Simulation summary

We ran r2SCAN+rVV10 on CsNaCeSe3 (P21/m) and found that its me*[010] is 40 m0.
We ran r2SCAN+rVV10 on Y4CuTe3 (Cmmm) and found that its average interband ε₂ between 800 and 2500 nm is 20.
We ran r²SCAN on BaSrIn2 (P4/mmm) and found that its Im ε_inter at ħω = 0.5 eV is 28, its Im ε_inter at ħω = 0.75 eV is 27, its Im ε_inter at ħω = 1 eV is 22, its Im ε_inter at ħω = 1.25 eV is 20, its Im ε_inter at ħω = 1.5 eV is 17 and its Im ε_inter at ħω = 2 eV is 14.
We ran r²SCAN on MoFe4Pt (F-43m) and found that its number of 4d electrons per molybdenum atom in filled states is 5.3, its occupied Mo 4d band centre relative to EF is -2.83 eV, its number of 3d electrons per iron atom in filled states is 6.8, its occupied Fe 3d band centre relative to EF is -2.69 eV, its number of 5d electrons per platinum atom in filled states is 9.0 and its occupied Pt 5d band centre relative to EF is -3.86 eV.
When C28H12F2I2N4S12 (P-1) is calculated with r2SCAN+rVV10, the D(EF) is 0.097 per eV per atom.
When Na4Sn2Si3O12 (R-3c) is calculated with HSE, the calculated direct gap Eg^dir is 5.22 eV, the calculated fundamental gap including spin–orbit effects is 5.22 eV and the calculated lowest direct energy gap with spin–orbit effects is 5.22 eV.
When Sc3Pd4In4 (Immm) is calculated with r²SCAN, the Im ε_inter at ħω = 3 eV is 12 and the Im ε_inter at ħω = 5 eV is 7.2.
We ran r²SCAN on Li2CaPbCl6 (R3) and found that its splitting of the top two valence bands is 0.60 eV.
We ran r²SCAN on Ti3AuO (Pm-3m) and found that its logarithmic derivative of the magnetic moment with respect to volume is 2.44 and its incompressibility K is 175 GPa.
When CuAm3GeS7 (P63) is calculated with r²SCAN, the D(EF) is 0.42 per eV per atom.
When C5H6O2S3Se (P21/c) is calculated with r2SCAN+rVV10, the number of 2p electrons per carbon atom in filled states is 2.8, the occupied C 2p band center relative to the valence band maximum is -5.82 eV, the number of 1s electrons per hydrogen atom in filled states is 0.6, the occupied H 1s band center relative to the valence band maximum is -6.40 eV, the number of 2p electrons per oxygen atom in filled states is 4.8 and the occupied O 2p band center relative to the valence band maximum is -4.04 eV.
When CaAg2Au2 (I4/mmm) is calculated with r²SCAN, the Fermi-level DOS including spin-orbit effects is 0.35 per eV per atom.
We ran r2SCAN+rVV10 on C6H8F5NS (P-1) and found that its 11 component of the elastic stiffness tensor in Voigt notation is 20.7 GPa, its 12 component of the elastic stiffness tensor in Voigt notation is 11.9 GPa, its 13 component of the elastic stiffness tensor in Voigt notation is 11.6 GPa, its 22 component of the elastic stiffness tensor in Voigt notation is 17.9 GPa, its 23 component of the elastic stiffness tensor in Voigt notation is 9.9 GPa and its 33 component of the elastic stiffness tensor in Voigt notation is 21.5 GPa.
We ran r²SCAN on HgCd2AuO4 (C2/m) and found that its calculated fundamental gap including spin–orbit effects is 0.00 eV.
When Rb2AgCuF8 (Immm) is calculated with r²SCAN, the average volume per atom is 15.8 Å³ per atom.
We ran r2SCAN+rVV10 on HgCdS2 (I-42d) and found that its ab-plane hole mass is 0.79 m0 and its effective mass of holes in the c direction is 0.78 m0.
We ran r²SCAN on Pd7InGa2 (I4/mmm) and found that its 4d-projected local density of states at the Fermi level per eV per palladium atom is 0.13, its 5s-projected local density of states at the Fermi level per eV per indium atom is 0.10, its 5p-projected local density of states at the Fermi level per eV per indium atom is 0.20, its 4s-projected local density of states at the Fermi level per eV per gallium atom is 0.049 and its 4p-projected local density of states at the Fermi level per eV per gallium atom is 0.27.
When Ba2HfAs3 (Cmcm) is calculated with r2SCAN+rVV10, the average volume per atom is 30.0 Å³ per atom.
When Y3Mg3AuAl2 (P-62m) is calculated with r²SCAN, the E_form is -0.51 eV atom⁻¹.
When BaMg(SeO4)2 (R-3) is calculated with r2SCAN shifted to the HSE06 gap, the refractive index at 589 nm (E ⊥ c) is 1.77 and the refractive index nc at 589 nm is 1.72.
When V2WCr (Fm-3m) is calculated with r²SCAN, the E_form is 0.02 eV atom⁻¹.
We ran r²SCAN on RbSi2BO6 (P212121) and found that its me*[100] is 0.50 m0, its me*[010] is 0.52 m0 and its me*[001] is 0.52 m0.
We ran r²SCAN on Ag7Au2In2 (C2/m) and found that its 4d-projected local density of states at the Fermi level per eV per silver atom is 0.045, its 5d-projected local density of states at the Fermi level per eV per gold atom is 0.072, its 5s-projected local density of states at the Fermi level per eV per indium atom is 0.099 and its 5p-projected local density of states at the Fermi level per eV per indium atom is 0.55.
We ran r2SCAN+rVV10 on indium(I) selenide (In2Se) (P63/mmc) and found that its real dielectric function ε1(633 nm) is 4.8 and its imaginary permittivity ε″ at 633 nm is 29.